Calculated properties

crystal; space group; case; method; calculated VBM–CBM gap [eV]
In2GaAl2Sb5; Cm, #8; (001) in-plane biaxial strain of -1.5%; DFT (PBEsol); 0.46